Calculated properties

Formula	System	Method	Remark	Smallest bonded Pt–Pt distance [angstrom]	Maximum Pt–Pt bond length [angstrom]	r(Pt_surf–Ti_ads) [angstrom]
clean Pt(111)	surface Pt atom (bonded to 9 Pt, and to Ti of the adsorbate; 0.2 Å above the adsorbate-free surface's top heavy atom; one of 2 alike) beside the adsorbed product of the step TiCl3* → TiCl2* + Cl* (earlier: TiCl4 dissociates at its bond to Cl), coverage 0.94 per nm²	r2SCAN+rVV10	the program warned about the relaxation's electronic state; the product may have lower forms	2.69	2.92	2.39